the gas-phase ion-pair formation e⁻ + SnCl3(dmae) → SnCl2(dmae)⁺ + Cl⁻ + e⁻ (dmae: 2-dimethylaminoethoxo) was studied in ωB97M-V//ωB97X-D3(BJ) (remark: not checked against measurements), where its thermochemical reaction threshold ΔE(0 K) equals 6.52 eV.
the gas-phase dissociative electron attachment e⁻ + HfF2(NH2) → HfF(NH2) + F⁻ was studied in CCSD(T)//ωB97X-D3(BJ) (remark: not checked against measurements; the spin-orbit correction may lower a closed shell slightly too much), where its thermochemical reaction threshold ΔE(0 K) equals 3.26 eV.
the gas-phase dissociative electron attachment e⁻ + MoO2(Me-amd) → MoO2 + Me-amd⁻ (Me-amd: N,N'-dimethylacetamidinato) was studied in PBE0-D3(BJ)//ωB97X-D3(BJ) (remark: not checked against measurements), where its thermochemical reaction threshold ΔE(0 K) equals 3.45 eV.
Within r²SCAN-D4//ωB97X-D3(BJ), the gas-phase dissociative ionization e⁻ + Ru(MeCp)(NH2) → Ru(NH2)⁺ + MeCp + 2 e⁻ (remark: not checked against measurements) is found to have a thermochemical reaction threshold ΔE(0 K) of 11.65 eV.